Simulation summary

r2SCAN shifted to the HSE06 gap predicts that Na3LaEr2S6 (C2/m, no. 12) has a refractive index at 589 nm normal to the ab plane of 2.21, a n (E ∥ a, λ = 589 nm) of 2.35 and an index of refraction for b-polarized light (589 nm) of 2.36.

HSE06 hybrid DFT predicts that Ge2VI6 (C2/m) has a calculated smallest direct gap of 2.56 eV and a calculated band gap including spin-orbit coupling of 2.50 eV.

r2SCAN meta-GGA predicts that BaPuF5 (P4/mmm, no. 123) has an electron DOS effective mass of 17 m_0, a conduction band effective density of states N_c at room temperature of 1.8e+21 cm⁻³, an energy separation to the next conduction band of the same spin of 0.44 eV, a DOS effective mass m*_DOS (holes) of 48 m_0, a N_V (300 K) of 8.2e+21 cm⁻³ and an E(VB) − E(VB−1) in the spin channel of the valence-band maximum of 0.00 eV.

HSE06 hybrid DFT predicts that CsRb2K2ReO6 (C2/m, no. 12) has a calculated smallest direct gap of 3.73 eV, a calculated band gap including spin-orbit coupling of 3.60 eV and a calculated lowest direct energy gap with spin–orbit effects of 3.68 eV.